Simulation summary

## β-ZrF4 (100) facet, reaction Zr(OCH3)* + F* + Si(CH3)3(OCH3)(g) → Zr(OCH3)2* + SiF(CH3)3(g) at a top Zr atom (originally bonded to 6 F), 1.54 nm² surface cell
HSE06-D3(BJ)//r2SCAN+rVV10 results
remark: not checked against measurements; a state may be metastable
reaction energy of the ligand's uptake: -0.24 eV

## peroxide defect formed by hole self-trapping (charge state +2) in amorphous In-Ga-Zn-O (In:Ga:Zn = 3:1:2), on atoms within a few Å of an O site at the top of the valence band, originally bonded to Zn at 1.97 Å, Zn at 1.99 Å, In at 2.09 Å, Zn at 2.17 Å, Fermi level at the conduction band minimum, against the perfect film
HSE results
remark: a learned potential made the glass; not checked against measurements, and a related check on crystals missed; one site in one model
formation energy (charge +2): 3.02 eV